Calculated properties

compound, symmetry, case, method, remark, E_surf [J m-2]
chalcopyrite CuGaSe₂ (110) surface, -, thickness t = 4.0 Å, LDA, -, 0.53
ScNbCo₂Sb₂ (112̄0) surface, R3m, thickness t = 8.3 Å, MACE-MPA-0 (machine-learned potential), -, 1.50
NiAs-type TiS (101̄0) surface, -, thickness t = 11.3 Å, PBE, -, 1.03
ZrMoN₂ (112̄0) surface, P6̄m2, thickness t = 8.8 Å, LDA, doubtful: it includes the strain energy of another functional's geometry, 2.48